- α-cristobalite SiO2(101) at a hydroxyl coverage of 4.9 nm⁻² (one OH per silanol Si), reaction Sn-O-H* + AlMe3 → Sn-O-AlMe2* + CH4 (next cycle's ligand exchange; following O-H* + SnCl4 → O-SnCl3* + HCl and then O-SnCl3* + H2O → O-SnCl2(OH)* + HCl and then O-SnCl2(OH)* + H2O → O-SnCl(OH)2* + HCl and then O-SnCl(OH)2* + H2O → O-Sn(OH)3* + HCl; the grafted Sn is bonded to one O and one OH of the surface), periodic cell with a 1.63 nm² cross section: r²SCAN+rVV10 (remark: not checked against measurements; the starting surface has a lower form) E(pre-reaction complex) − E(surface) − E(gas-phase reactant) -1.44 eV, overall reaction energy ΔE (isolated reactants → isolated products) -2.56 eV, reaction energy at the best site found, after byproduct desorption and relative to the separated reactants -2.64 eV, pre-desorption reaction energy E_rxn (vs. separated reactants) -2.78 eV, energy cost of releasing the product molecule from the surface into the gas phase 0.23 eV